When the scission of the Si-N bond of Si(NHSiH3)(OH)2-NHSiH3 (a Si3N4 model cluster) by HF2⁻ in aqueous solution (3 additional explicit water molecules, 1 M etchant, associative mechanism) is calculated with r2SCAN-D4/SMD//B3LYP-D4 (remark: this method missed its lab check), the G(reactant complex) − G(separated reactants) at 25 °C is 4.7 kJ/mol, the ΔG of TS1 for Si-F bond formation at 25 °C with respect to the separate reactants is 48.5 kJ/mol, the ΔG(INT) vs. separated reactants (adduct, 25 °C) is -2.7 kJ/mol, the ΔG(isolated reactants → transition state 2) for cleavage of the Si–N bond at 25 °C is 1.0 kJ/mol and the G_rel of the product complex (25 °C, reference: infinitely separated reactants) is -23.6 kJ/mol.
When H3O⁺-assisted cleavage of the Ti–O bond by HF in water for the Ti(OH)3-OTi(OH)3 cluster model of TiO2 (route starting with metal binding of the new group, in 1 M pre-associated etchant with 3 extra explicit solvent waters) is calculated with ωB97M-V/SMD//B3LYP-D4 (remark: this method missed its lab check; includes the metal's uptake of water; the metal may hold too few waters; forms with a further bridge, which can be much lower, were left out), the G(reactant complex) − G(separated reactants) at 25 °C is -26.9 kJ/mol, the Gibbs free energy of the first transition state (Ti-F bond formation and H transfer) relative to the separated reactants at 25 °C is -26.0 kJ/mol, the Gibbs free energy of the first intermediate (bond intact, new non-water ligand on the metal) relative to the separated reactants at 25 °C is -69.2 kJ/mol, the Gibbs energy ΔG of transition state 2 (transfer of hydrogen) relative to the infinitely separated reactants at 25 °C is -33.2 kJ/mol, the Gibbs free energy of the second intermediate (bond intact, new non-water ligand on the metal) relative to the separated reactants at 25 °C is -41.0 kJ/mol and the relative Gibbs energy of TS3 (Ti-O scission, 25 °C, separated reactants = 0) is -16.2 kJ/mol.
We ran r2SCAN-D4/SMD//B3LYP-D4 on the attack of H3PO4(aq) that breaks the Si–N bond of Si(NH2)3-NHSiH3 (a cluster representing silicon nitride) (3 additional explicit water molecules, 1 M etchant, associative mechanism) (remark: this method missed its lab check) and found that its G(reactant complex) − G(separated reactants) at 25 °C is -19.6 kJ/mol, its ΔG of TS1 for Si-O bond formation at 25 °C with respect to the separate reactants is 4.5 kJ/mol, its free energy of intermediate 1 (adduct) at 25 °C with respect to the separated reactants is -42.3 kJ/mol, its G(TS2, 2 H transfers) − G(separated reactants) at 25 °C is -37.8 kJ/mol, its second-intermediate free energy referenced to the free reactants (adduct, 25 °C) is -76.7 kJ/mol and its Gibbs free energy of TS3 (2 H transfers) relative to the separated reactants at 25 °C is -33.5 kJ/mol.
We ran ωB97M-V/SMD//B3LYP-D4 on the aqueous cleavage of the Si-C bond of Si(OH)3-CH2CH2SiH3 (a cluster model of SiC or SiCO) by HF (3 further explicit waters, etchant at 1 mol/L, associative path) (remark: this method missed its lab check) and found that its G(reactant complex) − G(separated reactants) at 25 °C is 23.0 kJ/mol, its Gibbs free energy of the first transition state (Si-F bond formation and H transfer) relative to the separated reactants at 25 °C is 71.8 kJ/mol, its ΔG(INT) vs. separated reactants (adduct, 25 °C) is 68.9 kJ/mol, its ΔG(TS2) vs. separated reactants (Si–C scission, 2 H transfers, 25 °C) is 163.0 kJ/mol and its G_rel of the product complex (25 °C, reference: infinitely separated reactants) is -99.3 kJ/mol.
When the aqueous cleavage of the Si-Cl bond of Si(OSiH3)3-Cl (a cluster model of SiO2 with leftover Cl) by HF (reactants plus 3 explicit H2O, etchant conc. 1 M, direct non-adduct route) is calculated with r2SCAN-D4/SMD//B3LYP-D4 (remark: this method missed its lab check), the G(reactant complex) − G(separated reactants) at 25 °C is 35.5 kJ/mol, the Gibbs free energy of the transition state (Si–F formation, Si–Cl cleavage and H transfer) relative to the separated reactants at 25 °C is 49.9 kJ/mol and the G_rel of the product complex (25 °C, reference: infinitely separated reactants) is -21.8 kJ/mol.
When the aqueous oxidation of the Ga-N bond of GaCl2(H2O)-NH2 (a cluster model of GaN) by H2O2 (3 further explicit waters, etchant at 1 mol/L, multistep oxidation) is calculated with r2SCAN-D4/SMD//B3LYP-D4 (remark: this method missed its lab check; includes the metal's uptake of water; the metal may hold too few waters), the G(reactant complex) − G(separated reactants) at 25 °C is 12.5 kJ/mol, the Gibbs energy change at 25 °C on going from the separated reactants to transition state 1 (Ga-O formation accompanied by 3 H transfers) is 42.7 kJ/mol, the free energy at 25 °C of the intermediate with the bond unbroken and a new non-aqua ligand on the metal centre, relative to the isolated reactants is 19.0 kJ/mol, the Gibbs energy of the second transition state relative to the separated reactants (Ga-O forms, N-O forms, Ga-N breaks and O-O breaks, 25 °C) is 117.4 kJ/mol and the G_rel of the product complex (25 °C, reference: infinitely separated reactants) is -81.4 kJ/mol.
When the aqueous cleavage of the Si-C bond of Si(NH2)3-CH2SiH3 (a cluster model of SiCN) by HF (3 further explicit waters, etchant at 1 mol/L, associative path) is calculated with ωB97M-V/C-PCM//B3LYP-D4 (remark: this method missed its lab check), the G(reactant complex) − G(separated reactants) at 25 °C is 5.8 kJ/mol, the ΔG of TS1 for Si-F bond formation at 25 °C with respect to the separate reactants is 30.4 kJ/mol, the free energy of intermediate 1 (adduct) at 25 °C with respect to the separated reactants is -32.4 kJ/mol, the Gibbs free energy ΔG at 25 °C of the second transition state, in which the Si–O bond forms and hydrogen is transferred, referenced to infinitely separated reactants is 52.1 kJ/mol, the second-intermediate free energy referenced to the free reactants (adduct, 25 °C) is -32.7 kJ/mol and the Gibbs energy of the third transition state relative to the separated reactants (Si-C breaks and H transfer, 25 °C) is 79.7 kJ/mol.
When H3PO4-assisted hydrolysis of the Si–O bond in the silicon oxynitride cluster model SiF3-OSi(NH2)3 in aqueous solution (3 additional explicit water molecules, 1 M etchant, associative mechanism) is calculated with r2SCAN-D4/SMD//B3LYP-D4 (remark: this method missed its lab check), the G(reactant complex) − G(separated reactants) at 25 °C is -1.6 kJ/mol, the free energy of intermediate 1 (adduct) at 25 °C with respect to the separated reactants is -19.3 kJ/mol, the G_rel(TS2) at 25 °C (Si–O bond making, isolated reactants = 0) is -3.3 kJ/mol, the second-intermediate free energy referenced to the free reactants (adduct, 25 °C) is -33.1 kJ/mol, the Gibbs energy ΔG at 25 °C of the third intermediate (an adduct) referenced to infinitely separated reactants is -34.1 kJ/mol and the ΔG of adduct intermediate IM4 with respect to the separate reactants at 25 °C is -14.4 kJ/mol.
We ran ωB97M-V/SMD//B3LYP-D4 on the aqueous cleavage of the Si-O bond of Si(OH)3-OSiH3 (a cluster model of SiO2) by acid hydrolysis with H3O⁺ (no further explicit waters, etchant at 1 mol/L, associative path) (remark: this method missed its lab check; with so few waters the separated reactants lie too high, so the etchant seems too reactive) and found that its G(reactant complex) − G(separated reactants) at 25 °C is 3.3 kJ/mol, its ΔG of TS1 for Si-O bond formation at 25 °C with respect to the separate reactants is 76.2 kJ/mol, its ΔG(INT) vs. separated reactants (adduct, 25 °C) is 49.9 kJ/mol, its ΔG(isolated reactants → transition state 2) for cleavage of the Si–O bond at 25 °C is 63.4 kJ/mol and its G_rel of the product complex (25 °C, reference: infinitely separated reactants) is 31.6 kJ/mol.
When the aqueous cleavage of the Si-N bond of Si(NH2)3-NHBH2 (a cluster model of SiBN) by OH⁻ (3 further explicit waters, etchant at 1 mol/L, associative path) is calculated with ωB97M-V/SMD//B3LYP-D4 (remark: this method missed its lab check), the G(reactant complex) − G(separated reactants) at 25 °C is 29.0 kJ/mol, the Gibbs free energy of the first transition state (Si-O bond formation and H transfer) relative to the separated reactants at 25 °C is 68.2 kJ/mol, the ΔG(INT) vs. separated reactants (adduct, 25 °C) is 30.3 kJ/mol, the Gibbs free energy of TS2 (Si–N bond cleavage with H transfer) relative to the separated reactants at 25 °C is 66.0 kJ/mol and the G_rel of the product complex (25 °C, reference: infinitely separated reactants) is -37.0 kJ/mol.
When the aqueous cleavage of the Si-N bond of Si(NH2)2(OH)-NH2 (a cluster model of silicon nitride) by OH⁻ (3 further explicit waters, etchant at 1 mol/L, associative path) is calculated with ωB97M-V/SMD//B3LYP-D4 (remark: this method missed its lab check), the G(reactant complex) − G(separated reactants) at 25 °C is 7.8 kJ/mol, the Gibbs free energy of the first transition state (Si-O bond formation and H transfer) relative to the separated reactants at 25 °C is 64.1 kJ/mol, the free energy of intermediate 1 (adduct) at 25 °C with respect to the separated reactants is 31.4 kJ/mol, the Gibbs energy ΔG of transition state 2 (transfer of hydrogen) relative to the infinitely separated reactants at 25 °C is 42.6 kJ/mol, the second-intermediate free energy referenced to the free reactants (adduct, 25 °C) is 17.0 kJ/mol and the relative Gibbs energy of TS3 (Si-N scission, 25 °C, separated reactants = 0) is 17.8 kJ/mol.
When water attack on SiF3-H with Si–H bond rupture in aqueous media (neat H₂O, associative path, 3 added explicit H₂O) is calculated with PBE0-D3(BJ)/SMD//B3LYP-D4 (remark: this method missed its lab check), the G(reactant complex) − G(separated reactants) at 25 °C is 24.1 kJ/mol, the free energy of intermediate 1 (adduct) at 25 °C with respect to the separated reactants is 5.9 kJ/mol, the second-intermediate free energy referenced to the free reactants (adduct, 25 °C) is 8.1 kJ/mol, the Gibbs energy of the third transition state relative to the separated reactants (Si-H breaks and 2 H transfers, 25 °C) is 54.6 kJ/mol and the G_rel of the product complex (25 °C, reference: infinitely separated reactants) is -62.8 kJ/mol.
We ran PBE0-D3(BJ)/SMD//B3LYP-D4 on H3PO4-assisted hydrolysis of the Si–O bond in the silicon oxynitride cluster model Si(OSiH3)2(NH2)-OSiH3 in aqueous solution (3 additional explicit water molecules, 1 M etchant, associative mechanism) (remark: this method missed its lab check) and found that its G(reactant complex) − G(separated reactants) at 25 °C is 15.6 kJ/mol, its ΔG of TS1 for Si-O bond formation at 25 °C with respect to the separate reactants is 33.3 kJ/mol, its free energy of intermediate 1 (adduct) at 25 °C with respect to the separated reactants is 14.9 kJ/mol, its Gibbs energy ΔG of transition state 2 (transfer of hydrogen) relative to the infinitely separated reactants at 25 °C is 21.1 kJ/mol, its second-intermediate free energy referenced to the free reactants (adduct, 25 °C) is -2.7 kJ/mol and its Gibbs energy ΔG at 25 °C of transition state 3 (silicon–oxygen bond cleavage accompanied by hydrogen transfer) referenced to infinitely separated reactants is 25.9 kJ/mol.
We ran ωB97M-V/SMD//B3LYP-D4 on the reaction in which H2O2 in water oxidizes the indium–arsenic bond of the InAs model cluster In(OH)2(H2O)-AsH2 (3 extra explicit H2O, [etchant] = 1 M, multistep oxidation pathway) (remark: this method missed its lab check; includes the metal's uptake of water; the metal may hold too few waters) and found that its G(reactant complex) − G(separated reactants) at 25 °C is -8.7 kJ/mol, its Gibbs energy of the first intermediate relative to the separated reactants (with the bond whole and no new group other than water on the metal after the oxidant has split, 25 °C) is -243.7 kJ/mol, its G(TS2, 2 H transfers) − G(separated reactants) at 25 °C is -237.7 kJ/mol, its Gibbs energy of the second intermediate relative to the separated reactants (with the bond whole and no new group other than water on the metal after the oxidant has split, 25 °C) is -264.8 kJ/mol, its relative Gibbs energy of TS3 (In-As scission, 25 °C, separated reactants = 0) is -242.5 kJ/mol and its G_rel of the product complex (25 °C, reference: infinitely separated reactants) is -278.8 kJ/mol.
When H3PO4-assisted hydrolysis of the Si–N bond in the SiCN cluster model Si(CH3)2(NH2)-NHSiH3 in aqueous solution (3 additional explicit water molecules, 1 M etchant, associative mechanism) is calculated with LC-ωPBE-D3(BJ)/SMD//B3LYP-D4 (remark: this method missed its lab check), the G(reactant complex) − G(separated reactants) at 25 °C is -25.2 kJ/mol, the ΔG of TS1 for Si-O bond formation at 25 °C with respect to the separate reactants is 15.2 kJ/mol, the free energy of intermediate 1 (adduct) at 25 °C with respect to the separated reactants is -0.1 kJ/mol, the G(TS2, 2 H transfers) − G(separated reactants) at 25 °C is 14.0 kJ/mol, the second-intermediate free energy referenced to the free reactants (adduct, 25 °C) is -35.7 kJ/mol and the relative Gibbs energy of TS3 (Si-N scission, 25 °C, separated reactants = 0) is -20.8 kJ/mol.
When the aqueous cleavage of the Si-Si bond of SiH(NH2)2-SiH3 (a cluster model of silicon-rich nitride) by OH⁻ (3 additional explicit water molecules, 1 M etchant, associative mechanism) is calculated with r2SCAN-D4/SMD//B3LYP-D4 (remark: this method missed its lab check), the G(reactant complex) − G(separated reactants) at 25 °C is 27.8 kJ/mol, the ΔG of TS1 for Si-O bond formation at 25 °C with respect to the separate reactants is 39.0 kJ/mol, the free energy of intermediate 1 (adduct) at 25 °C with respect to the separated reactants is 13.8 kJ/mol, the G(TS2) − G(separated reactants) for the Si–Si bond-breaking step at 25 °C is 26.5 kJ/mol, the ΔG of the second intermediate vs. separated reactants (bond broken, new group bound to the center, 25 °C) is -11.8 kJ/mol and the G(TS3, H transfer) − G(isolated reactants) at 25 °C is -12.5 kJ/mol.
We ran ωB97M-V/C-PCM//B3LYP-D4 on the aqueous cleavage of the Si-O bond of Si(OH)3-OZr(OH)3 (a cluster model of a silicate of Zr) by acid hydrolysis with H3O⁺ (3 further explicit waters, etchant at 1 mol/L, associative path) (remark: this method missed its lab check; includes the metal's uptake of water; the metal may hold too few waters; forms with a further bridge, which can be much lower, were left out) and found that its G(reactant complex) − G(separated reactants) at 25 °C is -76.7 kJ/mol, its ΔG of TS1 for Si-O bond formation at 25 °C with respect to the separate reactants is 1.0 kJ/mol, its free energy of intermediate 1 (adduct) at 25 °C with respect to the separated reactants is -8.9 kJ/mol, its second-intermediate free energy referenced to the free reactants (adduct, 25 °C) is -23.6 kJ/mol, its relative Gibbs energy of TS3 (Si-O scission, 25 °C, separated reactants = 0) is -9.7 kJ/mol and its G_rel of the product complex (25 °C, reference: infinitely separated reactants) is -53.8 kJ/mol.
We ran LC-ωPBE-D3(BJ)/SMD//B3LYP-D4 on the acetic acid attack in water that cleaves the Si–O bond of a Si(OH)F2-OSiH3 cluster used to model SiO2 (3 additional explicit water molecules, 1 M etchant, associative mechanism) (remark: this method missed its lab check) and found that its G(reactant complex) − G(separated reactants) at 25 °C is 14.6 kJ/mol, its ΔG(INT) vs. separated reactants (adduct, 25 °C) is 40.9 kJ/mol, its Gibbs energy change from the separated reactants to transition state 2 (Si–O bond scission accompanied by 2 hydrogen transfers) at 25 °C is 78.5 kJ/mol and its G_rel of the product complex (25 °C, reference: infinitely separated reactants) is 51.4 kJ/mol.
We ran LC-ωPBE-D3(BJ)/SMD//B3LYP-D4 on the splitting of the silicon model compound Si(SiH3)2(OH)-SiH3 at the Si-Si bond by the F⁻ anion in water (2 additional explicit water molecules, 1 M etchant, associative mechanism) (remark: this method missed its lab check) and found that its G(reactant complex) − G(separated reactants) at 25 °C is 2.3 kJ/mol, its ΔG of TS1 for Si-F bond formation at 25 °C with respect to the separate reactants is 43.7 kJ/mol, its free energy of intermediate 1 (adduct) at 25 °C with respect to the separated reactants is 26.1 kJ/mol, its G(TS2) − G(separated reactants) for the Si–Si bond-breaking step at 25 °C is 67.5 kJ/mol, its ΔG of the second intermediate vs. separated reactants (bond broken, new group bound to the center, 25 °C) is 63.0 kJ/mol and its G_rel of the product complex (25 °C, reference: infinitely separated reactants) is -49.9 kJ/mol.
We ran r2SCAN-D4/SMD//B3LYP-D4 on the aqueous cleavage of the Si-O bond of Si(OH)3-OSO2OH (a cluster model of SiO2 in sulfuric acid) by acid hydrolysis with H3O⁺ (3 additional explicit water molecules, 1 M etchant, associative mechanism) (remark: this method missed its lab check; probably too high, as the hydronium must stay beside the bond) and found that its G(reactant complex) − G(separated reactants) at 25 °C is -1.8 kJ/mol, its ΔG of TS1 for Si-O bond formation at 25 °C with respect to the separate reactants is 26.2 kJ/mol, its ΔG(INT) vs. separated reactants (adduct, 25 °C) is 24.4 kJ/mol, its Gibbs free energy of TS2 (Si–O bond cleavage with H transfer) relative to the separated reactants at 25 °C is 23.1 kJ/mol and its G_rel of the product complex (25 °C, reference: infinitely separated reactants) is -6.3 kJ/mol.
When hydrolytic cleavage of the germanium–oxygen bond of the GeO2 model compound GeCl2(OH)-OGeH3 by H2O in an aqueous medium (neat H₂O, associative path, 3 added explicit H₂O) is calculated with PBE0-D3(BJ)/SMD//B3LYP-D4 (remark: this method missed its lab check), the G(reactant complex) − G(separated reactants) at 25 °C is 11.6 kJ/mol, the ΔG of TS1 for Ge-O bond formation at 25 °C with respect to the separate reactants is 32.3 kJ/mol, the free energy of intermediate 1 (adduct) at 25 °C with respect to the separated reactants is 15.9 kJ/mol, the Gibbs energy ΔG of transition state 2 (transfer of hydrogen) relative to the infinitely separated reactants at 25 °C is 22.8 kJ/mol, the second-intermediate free energy referenced to the free reactants (adduct, 25 °C) is 22.8 kJ/mol and the Gibbs energy ΔG at 25 °C of the third intermediate (an adduct) referenced to infinitely separated reactants is 19.1 kJ/mol.
When the aqueous cleavage of the Ge-O bond of GeH3-OH by HF (3 further explicit waters, etchant at 1 mol/L, associative path) is calculated with ωB97M-V/C-PCM//B3LYP-D4 (remark: this method missed its lab check), the G(reactant complex) − G(separated reactants) at 25 °C is 14.6 kJ/mol, the free energy of intermediate 1 (adduct) at 25 °C with respect to the separated reactants is 69.4 kJ/mol, the second-intermediate free energy referenced to the free reactants (adduct, 25 °C) is 2.2 kJ/mol and the G_rel of the product complex (25 °C, reference: infinitely separated reactants) is 3.2 kJ/mol.
When aqueous-phase scission of the germanium–oxygen bond in Ge(OH)3-OGe(OH)3 (a molecular model for GeO2) by the H2PO4⁻ ion (3 additional explicit water molecules, 1 M etchant, associative mechanism) is calculated with r2SCAN-D4/SMD//B3LYP-D4 (remark: this method missed its lab check), the G(reactant complex) − G(separated reactants) at 25 °C is -26.7 kJ/mol, the ΔG of TS1 for Ge-O bond formation at 25 °C with respect to the separate reactants is -3.7 kJ/mol, the free energy of intermediate 1 (adduct) at 25 °C with respect to the separated reactants is -20.6 kJ/mol, the Gibbs energy ΔG of transition state 2 (transfer of hydrogen) relative to the infinitely separated reactants at 25 °C is 6.3 kJ/mol, the second-intermediate free energy referenced to the free reactants (adduct, 25 °C) is 7.5 kJ/mol and the G_rel of the product complex (25 °C, reference: infinitely separated reactants) is -14.1 kJ/mol.
We ran ωB97M-V/C-PCM//B3LYP-D4 on the aqueous cleavage of the Si-O bond of SiH2(OH)-OSiH3 (a cluster model of hydrogen silsesquioxane) by H3PO4 (3 further explicit waters, etchant at 1 mol/L, associative path) (remark: this method missed its lab check) and found that its G(reactant complex) − G(separated reactants) at 25 °C is 23.1 kJ/mol, its ΔG of TS1 for Si-O bond formation at 25 °C with respect to the separate reactants is 60.0 kJ/mol, its ΔG(INT) vs. separated reactants (adduct, 25 °C) is 55.4 kJ/mol, its Gibbs free energy of TS2 (Si–O bond cleavage with H transfer) relative to the separated reactants at 25 °C is 61.6 kJ/mol and its G_rel of the product complex (25 °C, reference: infinitely separated reactants) is 37.8 kJ/mol.